Simulation summary

Q: What does DFT (r2SCAN) give for L21 ScCu2Al?
A: The density is 5.66 g/cm³, the cohesive energy is 4.29 eV/atom and the states at Fermi level is 0.365 per eV per atom.

Task: estimate the DFT (r2SCAN) result for orthorhombic La5AgTe4 (Immm, No. 71).
Answer: net moment 0.00 μB per atom

Q: What does the study of doping limits (r2SCAN, against HSE06's band edges) give for monoclinic AgAsO2 (C2, No. 5)?
A: The n-type doping limit below the conduction-band bottom is 1.95 eV and the p-type doping limit above the valence-band top is 0.26 eV.

Q: What does r2SCANh give for rhombohedral Sn2TaNb(PO4)6 (R3, No. 146)?
A: The net moment is 0.00 μB per atom.